HfZrO4 (Pc), Mg on Hf's site next to interstitial H, net spin 1 μB at charge +2 and 0 μB at charge +1, in a metastable form at charge +1 | hybrid DFT (HSE06) (remark: from an extrapolated curve; such values missed their lab check) | relaxation energy in charge state +2, from the equilibrium geometry of charge state +1 1.20 eV | Huang–Rhys factor S for relaxation in charge state +2 from the geometry of charge state +1 33
α-aluminum(III) oxide (R-3c), Ga_Al-V_O complex, spin magnetic moments of 0 and 1 μB in charge states 0 and -1, respectively | HISS (remark: such values missed their lab check) | relaxation energy in charge state 0, from the equilibrium geometry of charge state -1 1.77 eV | Huang–Rhys factor S for relaxation in charge state 0 from the geometry of charge state -1 41 | effective mode energy in charge state 0, one-dimensional 0/-1 configuration coordinate 37 meV | relaxation energy in charge state -1, from the equilibrium geometry of charge state 0 1.64 eV | Huang–Rhys factor S for relaxation in charge state -1 from the geometry of charge state 0 39 | effective mode energy in charge state -1, one-dimensional 0/-1 configuration coordinate 35 meV
4H-SiC (P63mc), Be on Si's site next to Ti on Si's site, on the hexagonal site of Si and the quasi-cubic site of Si, net spin 1 μB at charge -1 and 0 μB at charge -2 | DFT (r2SCAN) (remark: such values missed their lab check) | relaxation energy in charge state -1, from the equilibrium geometry of charge state -2 0.24 eV | Huang–Rhys factor S for relaxation in charge state -1 from the geometry of charge state -2 3.8 | effective mode energy in charge state -1, one-dimensional -1/-2 configuration coordinate 48 meV | relaxation energy in charge state -2, from the equilibrium geometry of charge state -1 0.57 eV | Huang–Rhys factor S for relaxation in charge state -2 from the geometry of charge state -1 7.3 | effective mode energy in charge state -2, one-dimensional -1/-2 configuration coordinate 73 meV
diamond-cubic Ge (Fd-3m), Cr on Ge's site | r2SCAN with HSE06 band edges (remark: an unsure finite-size correction; unreliable, as a larger cell changes the relaxation energy greatly; this method missed its lab check on levels) | Franck-Condon shift dFC for capture of an electron by a center of charge 0 0.16 eV
wurtzite gallium mononitride, O_N-V_N complex, net magnetization 0 μB (q = +2), 1 μB (q = +1), metastable geometry for q = +2 | DD-r2SCAN (remark: the pair isn't bound at some charges; such values missed their lab check) | relaxation energy in charge state +2, from the equilibrium geometry of charge state +1 0.80 eV | Huang–Rhys factor S for relaxation in charge state +2 from the geometry of charge state +1 27 | effective mode energy in charge state +2, one-dimensional +2/+1 configuration coordinate 26 meV | relaxation energy in charge state +1, from the equilibrium geometry of charge state +2 0.75 eV | Huang–Rhys factor S for relaxation in charge state +1 from the geometry of charge state +2 24 | effective mode energy in charge state +1, one-dimensional +2/+1 configuration coordinate 26 meV
HfO2 (Pca21), Sc on Hf's site, net spin 2 μB at charge +1 and 1 μB at charge 0 | HISS (remark: the same atoms are lower as another defect; such values missed their lab check) | relaxation energy in charge state +1, from the equilibrium geometry of charge state 0 1.34 eV | Huang–Rhys factor S for relaxation in charge state +1 from the geometry of charge state 0 42 | effective mode energy in charge state +1, one-dimensional +1/0 configuration coordinate 28 meV | relaxation energy in charge state 0, from the equilibrium geometry of charge state +1 1.44 eV | Huang–Rhys factor S for relaxation in charge state 0 from the geometry of charge state +1 42 | effective mode energy in charge state 0, one-dimensional +1/0 configuration coordinate 30 meV
cubic Y2O3 (Ia-3), Zr on Y's site, on the Y site with 6 O neighbours at a mean 2.28 Å, net spin 0 μB at charge +1 and 1 μB at charge 0, in a metastable form at charge +1 | hybrid DFT (HSE06) (remark: from an extrapolated curve; such values missed their lab check) | relaxation energy in charge state 0, from the equilibrium geometry of charge state +1 1.04 eV | Huang–Rhys factor S for relaxation in charge state 0 from the geometry of charge state +1 25
B4 zinc monoxide, N_O-V_Zn complex, net magnetization 0 μB (q = +3), 1 μB (q = +2), metastable geometry for q = +2 | hybrid DFT (HSE06) (remark: it has rearranged away from the named sites; the same atoms are lower as another defect; one charge is never the lowest (negative U); from an extrapolated curve; such values missed their lab check) | relaxation energy in charge state +2, from the equilibrium geometry of charge state +3 1.44 eV | Huang–Rhys factor S for relaxation in charge state +2 from the geometry of charge state +3 44
m-zirconium(IV) oxide, point defect C_O, 3-coordinate O site, mean O–Zr bond length 2.09 Å, spin-only moments 1 μB (charge +5) and 0 μB (charge +4), charge +5 in a higher-lying local minimum | hybrid DFT (HSE06) (remark: it has rearranged away from the named sites; one charge is never the lowest (negative U); such values missed their lab check) | relaxation energy in charge state +5, from the equilibrium geometry of charge state +4 2.01 eV | relaxation energy in charge state +4, from the equilibrium geometry of charge state +5 1.75 eV
anatase TiO2 (I41/amd), Y on Ti's site, net spin 2 μB at charge +1 and 1 μB at charge 0 | HISS (remark: the same atoms are lower as another defect; such values missed their lab check) | relaxation energy in charge state +1, from the equilibrium geometry of charge state 0 1.65 eV | Huang–Rhys factor S for relaxation in charge state +1 from the geometry of charge state 0 40 | effective mode energy in charge state +1, one-dimensional +1/0 configuration coordinate 37 meV | relaxation energy in charge state 0, from the equilibrium geometry of charge state +1 1.71 eV | Huang–Rhys factor S for relaxation in charge state 0 from the geometry of charge state +1 39 | effective mode energy in charge state 0, one-dimensional +1/0 configuration coordinate 40 meV
indium gallium zinc oxide (InGaZnO4) (P2/m), W_In-Zn_Ga complex, cation-ordered structure, In site coordinated by 6 O, average distance 2.19 Å, total magnetic moment 1 μB for q = +1 and 2 μB for q = 0, metastable configuration for q = +1 | hybrid DFT (HSE06) (remark: from an extrapolated curve; such values missed their lab check) | relaxation energy in charge state 0, from the equilibrium geometry of charge state +1 0.91 eV | Huang–Rhys factor S for relaxation in charge state 0 from the geometry of charge state +1 20
C (Fd-3m), B on C's site next to interstitial H, net spin 0 μB at charge 0 and 1 μB at charge -1 | HISS (remark: the pair isn't bound at some charges; from an extrapolated curve; such values missed their lab check) | relaxation energy in charge state -1, from the equilibrium geometry of charge state 0 3.34 eV
zinc-blende GaP (F-43m), As on Ga's site, net spin 0 μB at charge 0 and 1 μB at charge -1 | DFT (r2SCAN) (remark: from an extrapolated curve; such values missed their lab check) | relaxation energy in charge state -1, from the equilibrium geometry of charge state 0 0.38 eV | Huang–Rhys factor S for relaxation in charge state -1 from the geometry of charge state 0 40
tetragonal strontium titanium trioxide (I4/mcm), point defect Co_Ti, spin magnetic moments of 4 and 3 μB in charge states -1 and -2, respectively | hybrid DFT (HSE06) (remark: depends on the cell's size; may include a distortion of the host itself; such values missed their lab check) | relaxation energy in charge state -1, from the equilibrium geometry of charge state -2 0.93 eV | Huang–Rhys factor S for relaxation in charge state -1 from the geometry of charge state -2 18 | effective mode energy in charge state -1, one-dimensional -1/-2 configuration coordinate 43 meV | relaxation energy in charge state -2, from the equilibrium geometry of charge state -1 1.01 eV | Huang–Rhys factor S for relaxation in charge state -2 from the geometry of charge state -1 18 | effective mode energy in charge state -2, one-dimensional -1/-2 configuration coordinate 46 meV
alpha-quartz silicon(IV) oxide, C_O-Cu_i complex, net magnetization 1 μB (q = 0), 0 μB (q = -1), metastable geometry for q = -1 | hybrid DFT (HSE06) (remark: such values missed their lab check) | relaxation energy in charge state 0, from the equilibrium geometry of charge state -1 1.06 eV | Huang–Rhys factor S for relaxation in charge state 0 from the geometry of charge state -1 23 | effective mode energy in charge state 0, one-dimensional 0/-1 configuration coordinate 35 meV | relaxation energy in charge state -1, from the equilibrium geometry of charge state 0 1.02 eV | Huang–Rhys factor S for relaxation in charge state -1 from the geometry of charge state 0 23 | effective mode energy in charge state -1, one-dimensional 0/-1 configuration coordinate 34 meV
diamond cubic elemental silicon, As_Si-Si_i complex, spin magnetic moments of 1 and 0 μB in charge states 0 and -1, respectively | DFT (r2SCAN) (remark: it has rearranged away from the named sites; such values missed their lab check) | relaxation energy in charge state 0, from the equilibrium geometry of charge state -1 0.10 eV | relaxation energy in charge state -1, from the equilibrium geometry of charge state 0 0.11 eV
wurtzite aluminium nitride (P63mc), point defect As_Al, spin magnetic moments of 1 and 0 μB in charge states -1 and -2, respectively | DFT (r2SCAN) (remark: one charge is never the lowest (negative U); such values missed their lab check) | relaxation energy in charge state -1, from the equilibrium geometry of charge state -2 0.89 eV | Huang–Rhys factor S for relaxation in charge state -1 from the geometry of charge state -2 18 | effective mode energy in charge state -1, one-dimensional -1/-2 configuration coordinate 43 meV | relaxation energy in charge state -2, from the equilibrium geometry of charge state -1 0.97 eV | Huang–Rhys factor S for relaxation in charge state -2 from the geometry of charge state -1 19 | effective mode energy in charge state -2, one-dimensional -1/-2 configuration coordinate 44 meV
beta-trisilicon tetranitride, V_Si-H_i complex, net magnetization 0 μB (q = -1), 1 μB (q = -2), metastable geometry for q = -2 | HISS (remark: a lower electronic state was found; one charge is never the lowest (negative U); such values missed their lab check) | relaxation energy in charge state -1, from the equilibrium geometry of charge state -2 2.96 eV | relaxation energy in charge state -2, from the equilibrium geometry of charge state -1 3.45 eV
zinc-blende ZnTe, point defect Sn_Zn, spin magnetic moments of 0 and 1 μB in charge states +2 and +1, respectively | DFT (r2SCAN) (remark: such values missed their lab check) | relaxation energy in charge state +2, from the equilibrium geometry of charge state +1 0.27 eV | Huang–Rhys factor S for relaxation in charge state +2 from the geometry of charge state +1 18 | effective mode energy in charge state +2, one-dimensional +2/+1 configuration coordinate 15 meV | relaxation energy in charge state +1, from the equilibrium geometry of charge state +2 0.30 eV | Huang–Rhys factor S for relaxation in charge state +1 from the geometry of charge state +2 20 | effective mode energy in charge state +1, one-dimensional +2/+1 configuration coordinate 15 meV
monoclinic gallium sesquioxide, V_Ga-H_i complex, 4-coordinate Ga site, mean Ga–O bond length 1.84 Å, spin-only moments 2 μB (charge 0) and 1 μB (charge -1), charge 0 in a higher-lying local minimum | DFT (r2SCAN) (remark: one charge is never the lowest (negative U); the spin is unsure; from an extrapolated curve; such values missed their lab check) | relaxation energy in charge state 0, from the equilibrium geometry of charge state -1 0.67 eV | Huang–Rhys factor S for relaxation in charge state 0 from the geometry of charge state -1 17